Calculated properties

Within rev-vdW-DF2, the band of the antisymmetric deformation of CH3 bonded to two Zn (2 modes per cell) at the reacting site after the step AlMe2* → AlMe* + Me* (earlier: AlMe3 monomer dissociates at its bond to Me) on bare amorphous InGaZnO4 (supercell cross-section 1.2 nm²) (remark: such values missed their lab check in r2SCAN+rVV10; one small patch, and a learned potential made the glass; the product may have lower forms) is found to have a harmonic wavenumber (intensity-weighted mean) of 1404 cm-1. the reaction Ni(acac)2(g) + 13/11 SiH4(g) → Ni(s) + 13/11 SiH3OC(CH3)(CHC(CH3)(O))(g) + 4/11 CH3C(CH2)OH(g) + 13/11 C2H4(g) + 7/11 CO2(g) (acac: acetylacetonate) was studied in optB88-vdW//rev-vdW-DF2 (remark: this method missed its lab check, putting depositions too far uphill), where its electronic reaction energy equals 0.25 eV, its reaction free energy with each gas at 1 bar (200 °C) equals -0.79 eV, its reaction free energy with each gas at 1 bar (300 °C) equals -1.00 eV and its reaction free energy with each gas at 1 bar (400 °C) equals -1.22 eV. Be in solid solution in orthorhombic IrSi in Pnma (chemical-potential range limited by precipitation of the pure elements or by vacancies forming spontaneously, without other compounds as competing phases) was studied in PBEsol on r2SCAN geometries (remark: the same calculation in r2SCAN missed its lab check), where its equilibrium activation energy of diffusion by Si vacancies, from its most stable site (Ir-rich) equals 2.95 eV and its equilibrium activation energy of diffusion by Si vacancies, from its most stable site (Si-rich) equals 5.99 eV. Within HISS, a near-interfacial O vacancy in the Al2O3/InP(001) heterostructure (In-terminated substrate) (1.1 Å into the amorphous Al2O3 from interface 1, the upper cation-terminated (001) face of InP against Al2O3, total charge +1, reaction: H in the O vacancy → the vacancy + H on a nearby anion) (remark: one path at one site in one model; not checked against measurements) is found to have a forward barrier of 0.92 eV. A Cl atom (bonded to Al; one of 2 alike) of intact adsorbed AlCl3 on bare Ge(100), with buckled dimers (p(2×2)) (coverage 0.78 per nm²) was studied in PBEsol ΔSCF on r2SCAN+rVV10 geometries (remark: not checked against measurements), where its core-level Cl 2p3/2 binding-energy shift (relative to Cl bonded to Al in gaseous AlCl3) equals -2.86 eV. Within optB88-vdW//rev-vdW-DF2, SiBr2* on Si-terminated HfSi(210) (cell axes b < c < a) (remark: the same calculation in rev-vdW-DF2 missed its lab check on binding energies; some starts fell apart, so it may be short-lived) is found to have a harmonic free energy of adsorption at 10 Pa (200 °C) of -1.55 eV, a harmonic free energy of adsorption at 10 Pa (300 °C) of -1.29 eV and a harmonic free energy of adsorption at 10 Pa (400 °C) of -1.04 eV. Within DFT (PBEsol), the band of the Al-O stretch of OH bonded to two Al (one mode per cell) at the reacting site after the step O-H* + SiCl4 → O-SiCl3* + HCl on hydroxylated α-Al2O3(0001) slab bearing 15.3 bridging OH per square nanometer of surface (supercell cross-section 1.4 nm²) (remark: not checked against measurements; the product may have lower forms; less sure, as it couples to atoms that were held; rough, from few k-points) is found to have an infrared intensity (per cell, summed over both in-plane directions) of 100 km/mol. Within G0W0@ωB97X-D3(BJ)//ωB97X-D3(BJ), gaseous Ru(OH) (name: hydroxoruthenium) (remark: not checked against measurements) is found to have a binding energy of occupied level 1 (counted from the highest, with levels of like energy grouped) of 7.3 eV, a binding energy of occupied level 2 (counted from the highest, with levels of like energy grouped) of 7.6 eV, a binding energy of occupied level 3 (counted from the highest, with levels of like energy grouped) of 7.9 eV, a binding energy of occupied level 4 (counted from the highest, with levels of like energy grouped) of 8.6 eV, a binding energy of occupied level 5 (counted from the highest, with levels of like energy grouped) of 9.1 eV and a binding energy of occupied level 6 (counted from the highest, with levels of like energy grouped) of 9.7 eV.